With r²SCAN+rVV10 on rescaled r²SCAN geometries, we obtain for one O atom captured by the N monovacancy in MoN (molybdenum nitride) (Pnma, #62) (remark: not checked against measurements; the lowest interstitial has a host atom off its site, which may take a high barrier to reach; in the undisturbed crystal it would dissolve less, bind to vacancies much more strongly and perhaps move faster) a common logarithm of the vacancy content per matrix atom that puts half of the O in O–vacancy complexes at 100 °C of -61.2, a common logarithm of the vacancy content per matrix atom that puts half of the O in O–vacancy complexes at 400 °C of -33.9 and a common logarithm of the vacancy content per matrix atom that puts half of the O in O–vacancy complexes at 800 °C of -21.2.